Calculations on B7N4P3 in I-4m2, #119 (+2% uniaxial strain parallel to [100]) with DFT-PBEsol yield a mean electron mass of 0.32 electron masses.